Q: What does OFR2 give for Ca5Au4Cd [P4/mmm] (remark: doubtful: it includes the strain energy of another functional's geometry)?
A: The formation energy is -0.66 eV per atom.

Task: estimate the HSE06 result for tetragonal Sc$_{5}$HfAu$_{4}$ [P4/mmm].
Answer: formation energy -0.66 eV per atom

Task: estimate the r2SCAN result for HgZn3S3Te [R3m].
Answer: formation energy -0.63 eV per atom

Q: What does OFR2 give for hexagonal HfPdGa [P$\bar{6}$2m]?
A: The formation energy is -0.73 eV per atom.

Task: estimate the r2SCAN result for monoclinic OsTe$_{2}$Br$_{12}$ [C2/m] (remark: doubtful: it includes the strain energy of another functional's geometry).
Answer: formation energy -0.49 eV per atom

Q: What does HSE06 give for tetragonal SnCd$_{3}$SSe$_{3}$ [I4mm] (remark: doubtful: it includes the strain energy of another functional's geometry)?
A: The formation energy is -0.53 eV per atom.

Q: What does PBEsol give for cubic HfMnCoRh [F$\bar{4}$3m]?
A: The formation energy is -0.38 eV per atom.

Task: estimate the r2SCAN result for IrCo5 [P-62m].
Answer: formation energy -0.01 eV per atom

Task: estimate the PBEsol result for orthorhombic MnFe$_{4}$Co$_{3}$ [Pmm2] (remark: doubtful).
Answer: formation energy 0.03 eV per atom

Task: estimate the OFR2 result for EuSe2 [P4/nmm] (remark: doubtful: it includes the strain energy of another functional's geometry).
Answer: formation energy -1.55 eV per atom

Q: What does BEEF-vdW give for orthorhombic RhNi$_{3}$Ag$_{2}$ [Amm2] (remark: doubtful: it includes the strain energy of another functional's geometry)?
A: The formation energy is 0.27 eV per atom.

Q: What does SevenNet-0 (machine-learned potential) give for Ir2Ni [C2/m]?
A: The formation energy is 0.03 eV per atom.